Simulation summary

HSE06 (partly with r2SCAN force constants) + T-matrix and Boltzmann transport predicts that calcium at the silicon position in 3C-SiC (charge +1, 3 unpaired electrons, no free-carrier scattering, 1e20 defects/cm³) (remark: the same calculation in r2SCAN missed its lab check on dopants that give free carriers; the defect's scattering is probably a little low; leaves out scattering by the defect's spin or reorientation; may not be converged in the phonon mesh; from a small supercell, whose images affect the defect strongly) has a lattice thermal conductivity at 300 K (with only the defect's force-constant change) of 167 W/(m K).